DFT results

HSE06 hybrid DFT run on MgBeMn4Se6 (space group P3m1) finished: net moment = 1.67 μB/atom